| formula | case | method | remark | result |
|---|---|---|---|---|
| the aqueous equilibrium [Fe(H2O)6]³⁺ + C6H5O7³⁻ ⇌ [Fe(C6H5O7)(H2O)3] + 3 H2O | ligand, in any protonation state: citrate | r²SCAN-D4/SMD//B3LYP-D4 with no outer waters | the same calculation in ωB97M-V/SMD missed its lab check; the method's mean absolute error on like measurements is 8.8 log units | log K for binding at 25 °C 42.7 |
| aqueous-phase ligand substitution [Ca(H2O)9]²⁺ + HPO4²⁻ → [Ca(HPO4)(H2O)7] + 2 H2O | ligand, in any protonation state: phosphate | ωB97M-V/C-PCM//B3LYP-D4 with no outer waters | the same calculation in ωB97M-V/SMD missed its lab check | log K for binding at 25 °C 17.6 |
| [Ga(H2O)6]3+ + C2H4NO2- = [Ga(C2H4NO2)(H2O)4]2+ + 2 H2O (aqueous) | ligand, in any protonation state: acetohydroxamate | LC-ωPBE-D3(BJ)/SMD//B3LYP-D4 with no outer waters | the same calculation in ωB97M-V/SMD missed its lab check; the method's mean absolute error on like measurements is 8.8 log units | log K for binding at 25 °C 27.4 |
| the aqueous equilibrium [Sn(H2O)5]²⁺ + C2H3N3 ⇌ [Sn(C2H3N3)(H2O)3]²⁺ + 2 H2O | ligand, in any protonation state: 1,2,4-triazole | PBE0-D3(BJ)/SMD//B3LYP-D4 with no outer waters | the same calculation in ωB97M-V/SMD missed its lab check; the method's mean absolute error on like measurements is 8.8 log units | log K for binding at 25 °C 1.6 |
| displacement of 3 H2O from aqueous [Ru(H2O)6]³⁺ by one C4H5NO4²⁻ ion to form [Ru(C4H5NO4)(H2O)3]⁺ | ligand, in any protonation state: iminodiacetate | PBE0-D3(BJ)/SMD//B3LYP-D4 with 12 explicit outer waters | the same calculation in ωB97M-V/SMD missed its lab check; the method's mean absolute error on like measurements is 2.2 log units; a structure keeps a stray imaginary mode | log K for binding at 25 °C 25.7 |
| substitution equilibrium [Ga(H2O)6]³⁺ + I⁻ ⇄ [GaI(H2O)5]²⁺ + H2O in aqueous medium | - | DLPNO-CCSD(T)/CBS//B3LYP-D4 plus ωB97M-V/SMD solvation with no outer waters | the same calculation in ωB97M-V/SMD missed its lab check; the method's mean absolute error on like measurements is 9.5 log units | log K for binding at 25 °C 6.2 |
| binding of CH2N5⁻ to [Au(H2O)2]⁺ in water to form [Au(CH2N5)(H2O)] and H2O | ligand, in any protonation state: 5-aminotetrazolate | r²SCAN-D4/SMD//B3LYP-D4 with 12 explicit outer waters | the same calculation in ωB97M-V/SMD missed its lab check; the method's mean absolute error on like measurements is 1.9 log units | log K for binding at 25 °C 13.9 |
| aqueous-phase ligand substitution [Cu(H2O)6]²⁺ + C4H2O4²⁻ → [Cu(C4H2O4)(H2O)3] + 3 H2O | ligand, in any protonation state: maleate | PBE0-D3(BJ)/SMD//B3LYP-D4 with 12 explicit outer waters | the same calculation in ωB97M-V/SMD missed its lab check; the method's mean absolute error on like measurements is 2.2 log units | log K for binding at 25 °C 7.9 |
| aqueous equilibrium [AuI2]⁻ + I⁻ ⇌ [AuI3]²⁻ | - | PBE0-D3(BJ)/SMD//B3LYP-D4 with 12 explicit outer waters | the same calculation in ωB97M-V/SMD missed its lab check; the method's mean absolute error on like measurements is 2.2 log units; a species often fell apart among outer waters | log K for binding at 25 °C -5.8 |
| aqueous complex formation ([Cu(H2O)6]^2+ + C3H10N2 = [Cu(C3H10N2)(H2O)3]^2+ + 3 H2O) | ligand, in any protonation state: 1,3-diaminopropane | PBE0-D3(BJ)/SMD//B3LYP-D4 with no outer waters | the same calculation in ωB97M-V/SMD missed its lab check; the method's mean absolute error on like measurements is 8.8 log units; a structure keeps a stray imaginary mode | log K for binding at 25 °C 20.3 |
| aqueous-phase ligand substitution [Ca(H2O)8]²⁺ + C4H4O6²⁻ → [Ca(C4H4O6)(H2O)5] + 3 H2O | ligand, in any protonation state: L-tartrate | PBE0-D3(BJ)/SMD//B3LYP-D4 with 12 explicit outer waters | the same calculation in ωB97M-V/SMD missed its lab check; the method's mean absolute error on like measurements is 2.2 log units | log K for binding at 25 °C 8.9 |
| complex formation equilibrium C2H3N3 + [Mn(H2O)6]²⁺ ⇌ [Mn(C2H3N3)(H2O)5]²⁺ + H2O in aqueous medium | ligand, in any protonation state: 1,2,4-triazole | PBE0-D3(BJ)/SMD//B3LYP-D4 with 12 explicit outer waters | the same calculation in ωB97M-V/SMD missed its lab check; the method's mean absolute error on like measurements is 2.2 log units | log K for binding at 25 °C 2.7 |
| C3H6NO2⁻ binding to [Ga(H2O)6]³⁺ in water (giving [Ga(C3H7NO2)(OH)(H2O)4]²⁺ + H2O) | ligand, in any protonation state: β-alaninate | LC-ωPBE-D3(BJ)/SMD//B3LYP-D4 with no outer waters | the same calculation in ωB97M-V/SMD missed its lab check; the method's mean absolute error on like measurements is 8.8 log units | log K for binding at 25 °C 23.2 |
| complexation equilibrium [Ni(H2O)6]²⁺ + C6H12NO4⁻ ⇌ [Ni(C6H12NO4)(H2O)2]⁺ + 4 H2O in water | ligand, in any protonation state: bicinate | r²SCAN-D4/SMD//B3LYP-D4 with 12 explicit outer waters | the same calculation in ωB97M-V/SMD missed its lab check; the method's mean absolute error on like measurements is 1.9 log units | log K for binding at 25 °C 12.0 |
| equilibrium [PtCl4(H2O)2](aq) + Cl⁻(aq) ⇌ [PtCl5(H2O)]⁻(aq) + H2O | - | r²SCAN-D4/SMD//B3LYP-D4 with no outer waters | the same calculation in ωB97M-V/SMD missed its lab check; the method's mean absolute error on like measurements is 8.8 log units | log K for binding at 25 °C 13.4 |
| C6H4N3⁻ binding to [Cr(H2O)6]³⁺ in water (giving [Cr(C6H5N3)(OH)(H2O)4]²⁺ + H2O) | ligand, in any protonation state: benzotriazole | ωB97M-V/SMD//B3LYP-D4 with 12 explicit outer waters | this method missed its lab check; the method's mean absolute error on like measurements is 1.8 log units | log K for binding at 25 °C 6.4; standard reaction free energy ΔG° at 25 °C -36.7 kJ mol⁻¹ |
| complexation equilibrium [Fe(H3SiO4)(H2O)5]²⁺ + H3SiO4⁻ ⇌ [Fe(H3SiO4)2(H2O)4]⁺ + H2O in water | ligand, in any protonation state: silicate | PBE0-D3(BJ)/SMD//B3LYP-D4 with 12 explicit outer waters | the same calculation in ωB97M-V/SMD missed its lab check; the method's mean absolute error on like measurements is 2.2 log units | log K for binding at 25 °C 4.6 |
| complex formation equilibrium C7H6N2 + [Co(H2O)6]²⁺ ⇌ [Co(C7H6N2)(H2O)5]²⁺ + H2O in aqueous medium | ligand, in any protonation state: benzimidazole | r²SCAN-D4/SMD//B3LYP-D4 with no outer waters | the same calculation in ωB97M-V/SMD missed its lab check; the method's mean absolute error on like measurements is 8.8 log units | log K for binding at 25 °C 2.1 |
| equilibrium [ZnCl2(H2O)2](aq) + Cl⁻(aq) ⇌ [ZnCl3(H2O)]⁻(aq) + H2O | - | PBE0-D3(BJ)/SMD//B3LYP-D4 with 12 explicit outer waters | the same calculation in ωB97M-V/SMD missed its lab check; the method's mean absolute error on like measurements is 2.2 log units | log K for binding at 25 °C -2.0 |
| the aqueous equilibrium [Pt(H2O)4]²⁺ + C3H4N2 ⇌ [Pt(C3H4N2)(H2O)3]²⁺ + H2O | ligand, in any protonation state: pyrazole | PBE0-D3(BJ)/SMD//B3LYP-D4 with no outer waters | the same calculation in ωB97M-V/SMD missed its lab check; the method's mean absolute error on like measurements is 8.8 log units | log K for binding at 25 °C 14.0 |
| the aqueous equilibrium [Cu(H2O)6]²⁺ + C4H13N3 ⇌ [Cu(C4H13N3)(H2O)2]²⁺ + 4 H2O | ligand, in any protonation state: diethylenetriamine | r²SCAN-D4/SMD//B3LYP-D4 with no outer waters | the same calculation in ωB97M-V/SMD missed its lab check; the method's mean absolute error on like measurements is 8.8 log units | log K for binding at 25 °C 31.1 |
| reaction of aqueous CdF2(H2O)4 with F⁻ to form CdF3(H2O)2⁻ and 2 H2O | - | ωB97M-V/C-PCM//B3LYP-D4 with no outer waters | the same calculation in ωB97M-V/SMD missed its lab check | log K for binding at 25 °C 9.9 |
| complex formation equilibrium C7H6N2 + [Ni(H2O)6]²⁺ ⇌ [Ni(C7H6N2)(H2O)5]²⁺ + H2O in aqueous medium | ligand, in any protonation state: benzimidazole | r²SCAN-D4/SMD//B3LYP-D4 with no outer waters | the same calculation in ωB97M-V/SMD missed its lab check; the method's mean absolute error on like measurements is 8.8 log units | log K for binding at 25 °C 3.9 |
| displacement of 3 H2O from aqueous [Ga(H2O)6]³⁺ by one C7H3NO4²⁻ ion to form [Ga(C7H3NO4)(H2O)3]⁺ | ligand, in any protonation state: dipicolinate | r²SCAN-D4/SMD//B3LYP-D4 with no outer waters | the same calculation in ωB97M-V/SMD missed its lab check; the method's mean absolute error on like measurements is 8.8 log units | log K for binding at 25 °C 30.1 |